Q: What does the Boltzmann equation for a metal (r2SCAN, scaled by Ziman's formula, with PBEsol's spin-orbit correction) give for Hf4BN3 (R-3m, no. 166) (spin-orbit: if heavy)?
A: The phonon-limited resistivity at 77 K by Ziman's formula in r2SCAN, with any correction for spin-orbit coupling is 4.05 μΩ cm.

Q: What does the Boltzmann equation for a metal (r2SCAN, scaled by Ziman's formula, with PBEsol's spin-orbit correction) give for NiZrHfP (P2_1/m, no. 11)?
A: The phonon-limited resistivity at 77 K by Ziman's formula in r2SCAN, with any correction for spin-orbit coupling is 5.40 μΩ cm.